DFT results

Compound  Space group  Case  Functional  Remark  Result
WNi2Si3  Pmc21  -  DFT (PBEsol)  -  density of states within about 0.4 eV of the Fermi energy 0.246 states/eV per atom
Cu6SnO8  Fm-3m  at 3 GPa  r2SCAN meta-GGA  -  density of states within about 0.4 eV of the Fermi energy 0.426 states/eV per atom
CaZn  P4/mmm  -  DFT-LDA  -  density of states within about 0.4 eV of the Fermi energy 0.702 states/eV per atom
Sn4Mn4YLa2  Immm, No. 71  -  DFT (PBEsol)  not the ground state  density of states within about 0.4 eV of the Fermi energy 1.010 states/eV per atom; spin polarization near the Fermi level -40.79 %; largest local magnetic moment (spin contribution) 3.212 μ_B
Pd2Co9Fe  P3m1, No. 156  -  r2SCAN meta-GGA  -  density of states within about 0.4 eV of the Fermi energy 0.757 states/eV per atom; spin polarization near the Fermi level -64.31 %; largest local magnetic moment (spin contribution) 2.956 μ_B
CdFeMn  Pnma, No. 62  lattice parameters set to MnFeGa values  DFT (PBEsol)  doubtful  density of states within about 0.4 eV of the Fermi energy 1.101 states/eV per atom; spin polarization near the Fermi level -6.76 %; largest local magnetic moment (spin contribution) 2.041 μ_B
Zn2Ag2Ca3P4  P-3m1, No. 164  -  HSEsol  -  density of states within about 0.4 eV of the Fermi energy 0.028 states/eV per atom
ordered In0.5Ga0.5Bi  R3m, No. 160  lattice parameters set to InGaSb2 values  r2SCAN meta-GGA  -  density of states within about 0.4 eV of the Fermi energy 0.084 states/eV per atom